Calculated properties

| crystal | space group | system | functional | remark | result |
|---|---|---|---|---|---|
| tetragonal MnFeGa | I4mm | - | DFT (PBEsol) | - | bulk elastic modulus 176 GPa |
| Pt2Mo-type MoNi2 | - | - | WC | doubtful: it includes the strain energy of another functional's geometry | heat of formation -0.10 eV per atom |
| monoclinic BiAsSe | C2/m | external pressure of 0.5 GPa | DFT-LDA | without LO-TO splitting | top zone-centre optical mode 208 cm⁻¹ |
| tetragonal ZrNb2N3 | P4/nmm | - | r2SCAN meta-GGA | - | DOS near EF (about ±0.4 eV) 0.397 states/eV per atom |
| MgPb2S2Se | I4/mmm | - | DFT (PBEsol) | without LO-TO splitting | top zone-centre optical mode 265 cm⁻¹ |
| tetragonal ZrPbO4 | I41/a | - | DFT (PBEsol) | - | heat of formation -2.16 eV per atom |
| YNiSiN | P4/nmm | - | r2SCAN meta-GGA | - | electron-phonon resistivity at 300 K 27.4 μΩ-cm |
| Fe7Pd | R-3m | - | SevenNet-l3i5 (machine-learned potential) | - | cell volume per atom 12.4 Å^3/atom |
| Sr6Mg3ZnCu2 | Cmmm | - | HSE06 hybrid DFT | - | bulk elastic modulus 22 GPa |
| MnCo2Zn4 | R-3m | - | MACE-MPA-0 (machine-learned potential) | doubtful: the cells may differ in a second way, such as a distortion that only some of them made, so their differences needn't come from the stated change; without LO-TO splitting | top zone-centre optical mode 236 cm⁻¹ |
| triclinic As4O7 | P-1 | - | r2SCAN+D3(BJ) | - | cell volume per atom 12.9 Å^3/atom |
| monoclinic RbKSb2S4 | C2 | -0.8% (001) biaxial strain | PET-OMat-S+D3(BJ) (machine-learned potential) | without LO-TO splitting | top zone-centre optical mode 325 cm⁻¹ |